Mg2Zn4Se5Te in Cm (+2% biaxial strain in the (100) plane) was studied in DFT (r2SCAN), where its average volume per atom equals 26 Å³/atom.

AlNF in C2/m was studied in sX-LDA, where its average volume per atom equals 19 Å³/atom.

Within DFT (r2SCAN), CoCu6Al in P4/mmm is found to have a magnetic moment per atom of 0.0 μB/atom.

Within DFT (PBEsol), TlSe-type TlInTe2 (under biaxial strain of -2% in the (100) plane) is found to have an E_strain of 4.664 meV atom⁻¹ and a mean in-plane stress (negative in compression) of -1.196 GPa.

Within MACE-MPA-0 (machine-learned potential), Zr2CoNiBi2 in P-4m2 is found to have a softest optical mode frequency at q = 0 (negative if unstable) of 78.36 cm-1.

LiUFe4P4 in Cmmm was studied in hybrid DFT (HSE06), where its DOS within ~0.2 eV of EF equals 0.412 states/eV per atom.

Within r2SCAN+D3(BJ), C6H4F8N2O6 in P-1 (under an applied pressure of 1 GPa) is found to have a computed band gap of 4.8 eV.

Within DFT (PBEsol), Y2Mn3CoGa4 in P-4m2 (on the lattice of Y2Mn3CoSi4) is found to have a DOS within ~0.2 eV of EF of 0.756 states/eV per atom, a spin polarization around the Fermi energy of -18.33 % and a maximum site-projected spin moment of 2.380 μ_B.